Simulation summary

transition-state theory on r2SCAN+rVV10 (no better than guessing on published processes) run on bare platinum(111) versus amorphous SiO₂, OH coverage 4.1 nm⁻², initial uptake of tricarbonyl(trimethylenemethane)ruthenium after the inhibitor (dimethylamino)trimethylsilane (100 Pa; a layer with a one-molecule gap in each cell wherever it stays), p_precursor = 10 Pa (remark: this method missed its lab check on sticking probabilities; first steps on ideal surfaces, not a film's selectivity; one patch of a glass that a learned potential made; the reference surface relaxed to a lower form; the slab has a lower form; this approach missed its lab check on selectivity; uptake on Pt(111) may be too high; uptake on SiO2 is rough) finished: log10 of the uptake rate on Pt(111) over that on SiO2 (150 °C) = 18.1